Calculated properties

formula, functional, energy of formation [eV per atom], expt.
chalcopyrite silver indium selenide, SevenNet-0 (machine-learned potential), -0.43, formation enthalpy = -241.8 kJ/mol